DFT results

compound & symmetry & case & functional & result \\
\hline
BiScSe₃ & P2₁/m, #11 & neutral vacancy on the Bi sublattice (V_{Bi}), under bismuth-rich conditions & r2SCAN+rVV10 & formation energy E_f 2.45 eV \\
RbZr2(AsO4)3 & R-3c & - & DFT (r2SCAN) & self-trapped hole (STH) binding energy 0.886 eV; position of the hole polaron level relative to the valence band edge 2.52 eV \\
K₂ZnSe₂ (110) & Ibam, #72 & - & r2SCAN+rVV10 & surface energy γ 0.35 J/m2 \\
V₃C & C222₁, #20 & - & DFT (r2SCAN) & volume per atom 11.6 Å³/atom \\